DFT results

Compound & Space group & Case & experimental value & Functional & Remark & Result \\
\hline
tetragonal cerium cobalt germanide (CeCoGe3) & I4mm, #107 & (100) surface plane, 6.4 Å thick film & - & r2SCAN & doubtful: the cell isn't fully relaxed & density of states within about 0.2 eV of the Fermi level 0.578 states/eV per atom; spin polarisation near the Fermi level 32.76 %; largest spin moment on one atom 0.971 μB \\
MgAu3Cu & C2/c & Sn substituting for Mg, 1 in 6 & - & r²SCAN+rVV10 & - & density of states within about 0.4 eV of the Fermi level 0.274 states/eV per atom \\
Hf3Co & Cmcm & neutral Hf vacancy (14-fold site), 24-atom cell, Co-rich & - & SOGGA & doubtful: it includes the strain energy of another functional's geometry & formation energy 2.98 eV \\
cubic W-Pt compound WPt12 & Im-3, #204 & (001) surface plane, 7.4 Å thick film & - & HSE06 & - & work function 5.59 eV \\
Mo-Ru compound MoRu6 & - & film, in (001) orientation,, around 12 Å thick, {210} surface in the parent cubic setting, substitutional Fe on the outermost Ru sites & - & N12 & - & work function 3.91 eV \\
trigonal Pu-Ta-Rh compound Pu2TaRh9 & P-3m1, #164 & - & - & PBEsol+D3(BJ) & doubtful: a missing or small moment may come from starting with too little spin, or none & formation energy -0.31 eV/atom \\
MnWO4 & P-1 & - & MnWO4 (P2/c): ordered moment = 4.42 μB (for Mn) & optB88-vdW & - & density of states within about 0.4 eV of the Fermi level 0.295 states/eV per atom; largest spin moment on one atom 4.008 μB \\
rhombohedral La-Au-Ag-Ga compound La4AuAg2Ga & R-3m, #166 & (10-10) surface plane, 4.6 Å thick film & - & PBEsol & - & work function 2.87 eV \\
ScRu2Bi & Fm-3m & (110) surface, 9.1 Å film & - & HSE06 & doubtful & density of states within about 0.2 eV of the Fermi level 0.281 states/eV per atom \\
Mg2YPt9 & P4/mmm & In substituting for Mg, 1 in 4 & - & r2SCAN & - & substitution energy 0.71 eV \\
orthorhombic ordered Hf0.5Ti0.5Rh3In2 & Amm2, #38 & - & - & MACE-MPA-0 (machine-learned potential) & - & shear modulus (Hill average) 30.39 GPa; Young's modulus (Hill average) 84.44 GPa; highest zone-centre vibration of the computed cell 190.9 cm⁻¹; energy of mixing from TiRh3In2 and HfRh3In2 in the Cmmm structure 4.018 meV/atom; Poisson's ratio (Hill average) 0.389; longitudinal speed of sound in a polycrystal 3.947 km/s \\
tetragonal Ti-Cu-Sn compound TiCuSn4 & P4/mcc, #124 & - & - & PBEsol & - & volume 20.5 Å³/atom \\
orthorhombic Ba-Au-Sn compound Ba2AuSn3 & Fmmm, #69 & substitutional Pt impurity at the Au site, 1/4 substitution & - & PBEsol & - & density of states within about 0.4 eV of the Fermi level 0.448 states/eV per atom \\
NiAgCu4Al2 & R3m & - & - & r2SCAN & - & lattice constant a 4.143 Å; lattice constant c 20.40 Å \\
hexagonal Co-Pd compound Co2Pd & P-62m, #189 & (10-10) surface plane, 7.8 Å thick film & - & HSE06 & - & work function 4.31 eV \\
tetragonal ordered Mg0.4Zn0.6Se & I-4m2, #119 & - & - & HSE06 & - & theoretical smallest direct gap 2.736 eV \\
orthorhombic tantalum iridium silicide (TaIrSi) & Pnma, #62 & neutral Ta antisite on the Ir site, 24-atom host supercell, chemical potentials taken from the elemental phases & - & r2SCAN & - & formation energy 2.23 eV \\
tetragonal Pt-Ni-Cu-Al compound PtNi2CuAl2 & P4mm, #99 & (110) surface plane, 8.2 Å thick film & - & r²SCAN-L & doubtful: it includes the strain energy of another functional's geometry & surface energy 1.48 J/m2 \\
cubic molybdenum nickel nitride (Mo3Ni2N) & P4132, #213 & - & - & HSE06 & doubtful: the average over energy may be far from the value at the Fermi level itself, and can even change the other way & density of states within about 0.4 eV of the Fermi level 0.419 states/eV per atom \\
monoclinic AcHO2 & P21, #4 & (100) surface plane, 17.0 Å thick film & - & optB86b-vdW & - & theoretical smallest direct gap 3.103 eV \\
PtGeS & Pca21 & (010) surface, 11.8 Å film & - & r2SCAN & - & surface energy 1.47 J/m2 \\
hexagonal yttrium nickel germanide (Y2NiGe3) & P6/mmm, #191 & - & - & HISS & - & density of states within about 0.4 eV of the Fermi level 0.268 states/eV per atom \\
Mg2Sc2Pd & I4/mmm & neutral Sc-on-Pd antisite, 25-atom cell & - & rMS-RPBEl & - & density of states within about 0.4 eV of the Fermi level 0.833 states/eV per atom \\
cubic zirconium indium nitride (Zr6In2N) & Fm-3m, #225 & (111) surface plane, 20.6 Å thick film & - & optPBE-vdW & - & work function 4.24 eV \\
Si2C3 & Cm & neutral C vacancy (site 3 of 6), 50-atom cell, Si-rich & - & HSE06 & - & formation energy 4.27 eV \\
β-Cr2N & - & substitutional Al impurity at the Cr site, 1/18 substitution & - & r2SCAN & - & density of states within about 0.4 eV of the Fermi level 0.967 states/eV per atom \\
CrB-type BNi & - & substitutional As impurity at the Ni site, 1/12 substitution & - & HSE06 & - & substitution energy 5.20 eV \\
orthorhombic Cu2SeSnTe2 & Cmc21, #36 & - & - & PBEsol+D3 & - & density of states within about 0.4 eV of the Fermi level 0.302 states/eV per atom \\
rhombohedral magnesium manganese fluoride (MgMn2F6) & R-3, #148 & (0001) surface plane, 5.1 Å thick film & - & HSE06 & - & net magnetic moment 1.11 μB/atom \\
Ag12In6Sn & R-3 & neutral Sn-on-Ag antisite (10-fold site), 38-atom cell & - & SOGGA & - & density of states within about 0.4 eV of the Fermi level 0.302 states/eV per atom \\
hexagonal titanium copper gallium nitride (Ti4CuGaN2) & P-6m2, #187 & (11-20) surface plane, 7.4 Å thick film & - & r2SCAN & - & surface energy 2.14 J/m2 \\
HNiOCl & R3m & (010) surface, 6.5 Å film & - & r2SCAN & - & ionization energy 6.71 eV \\